Simulation summary

Compound, Case, Functional, Remark, "Ru 3d5/2 binding energy (referenced to the Fermi level, calibrated to one measured line) [eV]", Ruthenium 3d5/2 core-electron binding energy shift (ΔCEBE) from the same level in the substrate [eV]
clean Ru(0001), "surface Ru atom (bonded to 9 Ru, and to Hf of the adsorbate; 0.1 Å below the adsorbate-free surface's top heavy atom) beside intact adsorbed Hf(OEt)4, adsorbate coverage of 0.63 per nm²", PBEsol ΔSCF on r²SCAN+rVV10 geometries, "its lab check passed, but had no case like this", 279.50, -0.50